crystal & system & functional & remark & result \\
\hline
reaction NiCp(NO)* → Ni(cyclo[CCHCHCHCH])(NO)* + H* on Al-terminated NiAl(100) & - & harmonic transition-state theory on r2SCAN+rVV10//rev-vdW-DF2 & the same calculation in rev-vdW-DF2 missed its lab check on barriers; an adsorbate's ring lies on the surface, and has nearly left its metal; it probably has a faster way to split & log10 of the forward rate constant in s⁻¹ at 200 °C -0.6; log10 of the forward rate constant in s⁻¹ at 300 °C 1.9; log10 of the forward rate constant in s⁻¹ at 400 °C 3.7; lg(k$_{rev}$/s⁻¹) at 300 °C, site-normalised, unit coverages -2.0 \\
decomposition of surface-bound PFO to surface-bound PF and oxygen adatom on Rh(100) & - & harmonic transition-state theory on RPBE//rev-vdW-DF2 & - & log10 of the forward rate constant in s⁻¹ at 200 °C 0.6; log10 of the forward rate constant in s⁻¹ at 300 °C 2.8; log10 of the forward rate constant in s⁻¹ at 400 °C 4.3; lg(k$_{rev}$/s⁻¹) at 300 °C, site-normalised, unit coverages -0.3 \\
reaction Ru(Me-amd)2(CO)2* → Ru(Me-amd)2(CO)* + CO* on Ru(0001) precovered with 5.7 CO per nm² & 1.59 nm² cell, Me-amd: N,N'-dimethylacetamidinate & harmonic transition-state theory on r2SCAN+rVV10//rev-vdW-DF2 & the same calculation in rev-vdW-DF2 missed its lab check on clean surfaces' barriers; may be too fast, as any rise to the separated fragments isn't counted & log10 of the forward rate constant in s⁻¹ at 200 °C 9.5; log10 of the forward rate constant in s⁻¹ at 300 °C 10.2; log10 of the forward rate constant in s⁻¹ at 400 °C 10.8; log10 of the reactive sticking probability at 300 °C, assuming no blocking by the layer 0.0 \\
*N(CH$_{3}$)$_{2}$ → *CH$_{3}$NCH$_{2}$ + *H on the Al/Ru-terminated RuAl(110) facet & - & harmonic transition-state theory on r2SCAN+rVV10//rev-vdW-DF2 & the same calculation in rev-vdW-DF2 missed its lab check on barriers; the slab's lower magnetic state isn't used & log10 of the forward rate constant in s⁻¹ at 200 °C 11.2; log10 of the forward rate constant in s⁻¹ at 300 °C 11.5; log10 of the forward rate constant in s⁻¹ at 400 °C 11.7; lg(k$_{rev}$/s⁻¹) at 300 °C, site-normalised, unit coverages 2.7 \\